Simulation summary

* extra Sc atom in amorphous sp²-bonded BN, total cell charge +3, mean over cells of the lowest-energy site: r2SCAN meta-GGA (remark: the glass is a bond-switching model) Bader charge of Sc 1.99 e, total magnetisation 0.0 μ_B
* AlNi (Pm-3m, cubic), vacancy-mediated Sc diffusion, substituting for Ni, as a complex with a vacant Ni site: r2SCAN meta-GGA Bader charge of Sc in the lowest-energy configuration 1.28 e, magnetic moment of the scandium atom in the minimum-energy configuration 0 μ_B, defect-induced volume change upon relaxation, lowest-energy state 10.8 Å³, minimum Sc-Al distance in the ground state 2.65 Å, minimum Sc-Ni distance in the ground state 2.79 Å